α-Al$_2$O$_3$ in R-3c, #167, Ga-Cl pair (Ga$_{\mathrm{Al}}$–Cl$_{\mathrm{O}}$), charge +2, spin 1/2, about C1 symmetry, nucleus: Al with 5 O at 1.77 to 2.04 Å and 1 Cl at 2.27 Å, 2.01 Å from the atom with the most spin
functional: r2SCAN on HSE06 geometries
remark: the isotropic part lacks core polarization
a$_{iso}$(²⁷Al): -9.08 MHz
²⁷Al anisotropic hyperfine constant b (A∥ = a + 2b): 0.63 MHz

wurtzite AlN in P63mc, Hf on Al's site next to interstitial H, charge +1, spin 1/2, about Cs symmetry, nucleus: Al with 4 N at 1.88 to 1.90 Å, 3.91 Å from the atom with the most spin, mean of 2 alike
functional: r2SCAN on HSE06 geometries
remark: this charge is never the stable one; the isotropic part lacks core polarization
a$_{iso}$(²⁷Al): 27.7 MHz
²⁷Al anisotropic hyperfine constant b (A∥ = a + 2b): 3.30 MHz